Computed values

Calculations on AgSb2 in #164 with r2SCAN+rVV10 yield a L* value of 90, an a* value of -1, a CIELAB b* of -2 and a chroma in the CIE L*a*b* colour space of 2. With DFT-r2SCAN, we obtain for SrPt3In3 in #59 a L* value of 82, an a* value of 2, a CIELAB b* of 10 and a chroma in the CIE L*a*b* colour space of 10. With DFT-r2SCAN, we obtain for GdIn in #47 a L* value of 77, an a* value of -3, a CIELAB b* of 1 and a chroma in the CIE L*a*b* colour space of 3. Calculations on Sc4BCl6 in #55 with DFT-r2SCAN yield a L* value of 54, an a* value of 5, a CIELAB b* of 23 and a chroma in the CIE L*a*b* colour space of 23. Calculations on Sc2CoNi3 in #166 with DFT-r2SCAN yield a L* value of 83, an a* value of -1, a CIELAB b* of 6 and a chroma in the CIE L*a*b* colour space of 6. Calculations on MnSbO4 in #109 with r2SCAN+U yield a L* value of 43, an a* value of 5, a CIELAB b* of -4 and a chroma in the CIE L*a*b* colour space of 6. With DFT-r2SCAN, we obtain for La2RhPtIn4 in #38 a L* value of 78, an a* value of 1, a CIELAB b* of 0.00 and a chroma in the CIE L*a*b* colour space of 1. Calculations on Sc2Zn in #62 with DFT-r2SCAN yield a L* value of 76, an a* value of 2, a CIELAB b* of -1 and a chroma in the CIE L*a*b* colour space of 2. Calculations on BaSrAgGe3 in #69 with DFT-r2SCAN yield a L* value of 72, an a* value of -2, a CIELAB b* of 4 and a chroma in the CIE L*a*b* colour space of 4. Calculations on BaYB12 in #123 with DFT-r2SCAN yield a L* value of 53, an a* value of -6, a CIELAB b* of -12 and a chroma in the CIE L*a*b* colour space of 13. With DFT-r2SCAN, we obtain for ZrCo2Ge2 in #139 a L* value of 72, an a* value of -1, a CIELAB b* of 2 and a chroma in the CIE L*a*b* colour space of 2. With DFT-r2SCAN, we obtain for La2Sc2Ge2H in I4/mmm a L* value of 73, an a* value of 1, a CIELAB b* of 4 and a chroma in the CIE L*a*b* colour space of 4. With DFT-r2SCAN, we obtain for Ta2MnRu in #123 a L* value of 80, an a* value of -3, a CIELAB b* of -1 and a chroma in the CIE L*a*b* colour space of 3. Calculations on CaZrIr4Si4 in #123 with DFT-r2SCAN yield a L* value of 75, an a* value of -1, a CIELAB b* of 6 and a chroma in the CIE L*a*b* colour space of 6. With DFT-r2SCAN, we obtain for Y4Ru3Pd in #123 a L* value of 73, an a* value of 6, a CIELAB b* of 4 and a chroma in the CIE L*a*b* colour space of 7. Calculations on CoPt2Te6 in P-31m with r2SCAN+rVV10 yield a L* value of 80, an a* value of 0.00, a CIELAB b* of 0.00 and a chroma in the CIE L*a*b* colour space of 1. Calculations on Y6Mg23Ga in #225 with DFT-r2SCAN yield a L* value of 86, an a* value of -1, a CIELAB b* of -1 and a chroma in the CIE L*a*b* colour space of 2. Calculations on YW2Si2C in P4/mmm with DFT-r2SCAN yield a L* value of 79, an a* value of -4, a CIELAB b* of 6 and a chroma in the CIE L*a*b* colour space of 7. Calculations on Ba2Zn2GeSi in P4mm with DFT-r2SCAN yield a L* value of 78, an a* value of -3, a CIELAB b* of 2 and a chroma in the CIE L*a*b* colour space of 3. With DFT-r2SCAN, we obtain for HfTiCSb in P-3m1 a L* value of 77, an a* value of -1, a CIELAB b* of 11 and a chroma in the CIE L*a*b* colour space of 11. With DFT-r2SCAN, we obtain for LaNi2GeAs in #129 a L* value of 72, an a* value of -1, a CIELAB b* of 5 and a chroma in the CIE L*a*b* colour space of 6. Calculations on La8RhIn2 in #12 with DFT-r2SCAN yield a L* value of 82, an a* value of 0.00, a CIELAB b* of 0.00 and a chroma in the CIE L*a*b* colour space of 0.00. With DFT-r2SCAN, we obtain for Ni2Al2Si in Pmmn a L* value of 68, an a* value of -2, a CIELAB b* of -6 and a chroma in the CIE L*a*b* colour space of 6. Calculations on Hf2ZrBi in P21/m with DFT-r2SCAN yield a L* value of 74, an a* value of 2, a CIELAB b* of 2 and a chroma in the CIE L*a*b* colour space of 2. Calculations on Ca3Mg2Zn7 in #166 with DFT-r2SCAN yield a L* value of 88, an a* value of -2, a CIELAB b* of 5 and a chroma in the CIE L*a*b* colour space of 6. With DFT-r2SCAN, we obtain for GdPd3 in #221 a L* value of 74, an a* value of -1, a CIELAB b* of -10 and a chroma in the CIE L*a*b* colour space of 10. With DFT-r2SCAN, we obtain for Fe2GaSi in #221 a L* value of 76, an a* value of 1, a CIELAB b* of 8 and a chroma in the CIE L*a*b* colour space of 8. Calculations on Sr2AgAl4Si3 in #115 with DFT-r2SCAN yield a L* value of 79, an a* value of 0.00, a CIELAB b* of -2 and a chroma in the CIE L*a*b* colour space of 2. With DFT-r2SCAN, we obtain for FeIrP in #216 a L* value of 81, an a* value of 2, a CIELAB b* of -1 and a chroma in the CIE L*a*b* colour space of 2. With DFT-r2SCAN, we obtain for Hf5Ru6Zn in Immm a L* value of 75, an a* value of 2, a CIELAB b* of 2 and a chroma in the CIE L*a*b* colour space of 2. With DFT-r2SCAN, we obtain for MgPt2Ag in #139 a L* value of 80, an a* value of 3, a CIELAB b* of 5 and a chroma in the CIE L*a*b* colour space of 5. Calculations on TaNbMnB4 in Imm2 with DFT-r2SCAN yield a L* value of 77, an a* value of 0.00, a CIELAB b* of 4 and a chroma in the CIE L*a*b* colour space of 4.